* LaAgSb2 [P4/nmm]: DFT (r2SCAN) cell volume per atom 27 Å^3/atom
* dizinc stannate [Pbam]: r²SCAN+rVV10 cell volume per atom 11 Å^3/atom
* Nb2Si [I4/mcm]: DFT (r2SCAN) equilibrium crystal shape (ECS) elongation 1, equilibrium morphology flatness 1.12, ⟨γ⟩_Wulff 2.545 J/m2, formation energy of a 5 nm nanoparticle -0.311 eV atom⁻¹, degree of sphericity of the equilibrium crystal habit 0.97
* NaCu9Si3 [C2/m]: DFT (r2SCAN) formation energy from the elements 0.0 eV atom⁻¹